alpha-Al2O3 (R-3c), Ca_Al–Zr_Al complex, charge +2, spin 1, about C1 symmetry, nucleus: Al with 6 O at 1.79 to 2.16 Å, 2.16 Å from the atom with the most spin / PBEsol on HSE06 geometries / ²⁷Al quadrupolar coupling constant -7.16 MHz / spin-up minus spin-down electron count in the atom's Voronoi cell -0.002 electrons
w-AlN, Na_Al, charge 0, spin 1, about Cs symmetry, nucleus: Al with 4 N at 1.87 to 1.89 Å, 1.89 Å from the atom with the most spin, mean of 2 alike / HSE06 / ²⁷Al quadrupolar coupling constant 4.33 MHz / quadrupolar asymmetry parameter ηQ 0.67 / spin-up minus spin-down electron count in the atom's Voronoi cell -0.003 electrons / s-orbital spin population in the atom's PAW sphere -0.003 electrons / atomic p spin population ρp (PAW sphere) -0.006 electrons / d-orbital spin population in the atom's PAW sphere 0.004 electrons